{"compound": "orthorhombic ScAlN₂(110) [wurtzite (10-10)] on top of cubic SrTiO₃(110)", "method": "r2SCAN+rVV10 with HSE06 band edges", "valence band step from SrTiO₃ to ScAlN₂ [eV]": 1.67, "conduction band step from SrTiO₃ to ScAlN₂ [eV]": 2.54}
{"compound": "R-3 ZnGeO3(0001) on P-3m1 TiS2(0001)", "method": "r2SCAN+rVV10 with HSE06 band edges", "valence band step from TiS₂ to ZnGeO₃ [eV]": -1.60, "conduction band step from TiS₂ to ZnGeO₃ [eV]": 2.25}
{"compound": "trigonal Si₃N₄(101̄0) on top of cubic antiperovskite Ca₃PN(110)", "method": "r2SCAN+rVV10 with HSE06 band edges", "valence band step from Ca₃PN to Si₃N₄ [eV]": -3.01, "conduction band step from Ca₃PN to Si₃N₄ [eV]": 1.52}
{"compound": "hexagonal CdSe(0001)B on top of cubic GaSb(111)A", "method": "r2SCAN+rVV10 with HSE06 band edges", "valence band step from GaSb to CdSe [eV]": -1.62, "conduction band step from GaSb to CdSe [eV]": -0.78}